Calculated properties

Task: estimate the PBEsol result for HfTi3Nb2N6 (space group P3m1) (at 2 GPa).
Answer: change in cell volume -0.646 %

Task: estimate the PBE+D3(BJ) result for CaZrO2I2 (space group P4mm) (at 0.5 GPa).
Answer: change in cell volume -1.490 %

Q: What does r²SCAN+D3(BJ) give for BiSbTe3 (space group P3m1) (at 1 GPa)?
A: The change in cell volume is -2.963 %.

Q: What does PBEsol give for wurtzite GeC (space group P63mc) (at 4.5 GPa)?
A: The change in cell volume is -2.274 %.

Q: What does PBE give for SnGe5 (space group P3m1) (at 1.5 GPa)?
A: The change in cell volume is -2.587 %.

Q: What does PBEsol give for ordered Zr0.5Ti0.5O2 (space group R-3m) (at 1.5 GPa)?
A: The change in cell volume is -0.566 %.

Task: estimate the PBE result for Fe3Co3Ga2C (space group P4mm) (at 3 GPa).
Answer: change in cell volume -1.600 %

Q: What does PBE give for K4Cd2CS2 (space group P4/mmm) (at 1.5 GPa)?
A: The change in cell volume is -6.837 %.